DFT results

Formula, Symmetry, Theory, Result
Sm6Co2Ga, "Immm, #71", DFT-r2SCAN, mean Bader charge (Sm) 0.86 e; mean Bader charge (Co) -1.62 e; mean Bader charge (Ga) -1.89 e
C18H11BF2N2O2, "P21, #4", r²SCAN+rVV10, mean Bader basin volume (C) 10.3 Å³; mean Bader basin volume (H) 6.2 Å³; mean Bader basin volume (B) 1.1 Å³; mean Bader basin volume (O) 14.7 Å³; mean Bader basin volume (N) 11.9 Å³; mean Bader basin volume (F) 16.3 Å³
SmZn5, "P6/mmm, #191", DFT-r2SCAN, states at the Fermi level 0.31 per eV per atom
Sr2Pd6SiB, "R-3m, #166", DFT-r2SCAN, plasma frequency 3.33 eV; rms Fermi velocity 4.54 ×10⁵ m/s; resistivity times mean free path 22.4 ×10⁻¹⁶ Ω m²; lowest plasma frequency 3.16 eV; highest plasma frequency 3.65 eV; resistivity times mean free path along best axis 19.8 ×10⁻¹⁶ Ω m²
Sc6SbSe5, "C2/m, #12", DFT-r2SCAN, formation energy -1.68 eV per atom
BaMg2Sn2, "I4/mmm, #139", DFT-r2SCAN, "electrons per atom (filled shells, Ba 5p) 6.0; band centre from the Fermi level (filled shells, Ba 5p) -14.32 eV; electrons per atom (filled shells, Sn 5s) 1.6; band centre from the Fermi level (filled shells, Sn 5s) -7.68 eV; electrons per atom (filled shells, Sn 5p) 4.0; band centre from the Fermi level (filled shells, Sn 5p) -2.33 eV"
Ag4CuCl7, "Cm, #8", r²SCAN+U+rVV10, resistivity times mean free path along worst axis 451 ×10⁻¹⁶ Ω m²; spin polarisation of current 9 %
GdHCl, R-3m, DFT-HSE06, calculated band gap 0.00 eV
Y5Co2In2, P-1, DFT-r2SCAN, "electrons per atom (filled shells, Y 4d) 2.1; band centre from the Fermi level (filled shells, Y 4d) -1.64 eV; electrons per atom (filled shells, Co 3d) 7.9; band centre from the Fermi level (filled shells, Co 3d) -1.94 eV; electrons per atom (filled shells, In 5s) 1.2; band centre from the Fermi level (filled shells, In 5s) -5.58 eV"
K3AuBr2, "I4/mmm, #139", r²SCAN+rVV10 shifted to the HSE06 gap, onset of direct absorption at 1 per μm 3.60 eV; calculated onset above band gap 0.11 eV; onset of direct absorption at 10 per μm 3.61 eV; direct absorption at 589 nm 0.00 per μm; efficiency of an ideal solar cell 0.5 μm thick by direct absorption 0.9 %
NbPt9Ga2, "P4/mmm, #123", DFT-r2SCAN, bulk modulus 243 GPa
LiCaLaS3, "Pnma, #62", r²SCAN shifted to the HSE06 gap, refractive index at long wavelengths 2.34; electronic permittivity 5.46; refractive index at 589 nm 2.46; birefringence at long wavelengths 0.045; birefringence at 589 nm 0.066; Abbe number 13
Mg4Ir7Si6, Im-3m, DFT-r2SCAN, states at Fermi level with spin-orbit coupling 0.43 per eV per atom; cohesive energy with spin-orbit coupling 5.33 eV/atom
MgZnHfO4, Imma, DFT-r2SCAN, electron mass (along a) 0.38 m_e; electron mass (along c) 0.41 m_e; electron mass (along b) 0.45 m_e
YMn2Se4, Cmcm, DFT-r2SCAN, formation energy -1.30 eV per atom
BaAgGa2Si, "Imm2, #44", DFT-r2SCAN, shear modulus 35.4 GPa; Young's modulus 88.9 GPa; Poisson ratio 0.26; density 6.22 g/cm³; hydrostatic bulk modulus 60.3 GPa; universal anisotropy index 0.34